{"compound": "monoclinic hafnium oxide", "system": "fluorine–hydrogen complex (Fᵢ–Hᵢ), charge +1, spin 1/2, about C1 symmetry, nucleus: Hf with 7 O at 2.05 to 2.32 Å and 1 F at 2.22 Å, 2.21 Å from the atom with the most spin", "method": "r²SCAN on HSE06 geometries", "remark": "the isotropic part lacks core polarization", "Hf-177 isotropic HFCC [MHz]": -8.75, "axial hyperfine constant b of hafnium-177 with A∥ = a + 2b [MHz]": 0.91}